DFT results

formula & system & functional & length of the new Ta-N bond in the product [Å] \\
\hline
β-Si3N4(0001) with 6.0 NH2 and 6.0 NH per nm² & reaction Ta-N-H* + TaCl5 → Ta-N-TaCl4* + HCl (next cycle's ligand exchange; following N-H* + TaCl5 → N-TaCl4* + HCl and then N-TaCl4* + NH3 → N-TaCl3(NH2)* + HCl and then N-TaCl3(NH2)* + NH3 → N-TaCl2(NH2)2* + HCl and then N-TaCl2(NH2)2* + NH3 → N-TaCl(NH2)3* + HCl and then N-TaCl(NH2)3* + NH3 → N-Ta(NH2)4* + HCl; the grafted Ta is bonded to one NH of the surface), 1.50 nm² cell & r²SCAN+rVV10 & 1.93 \\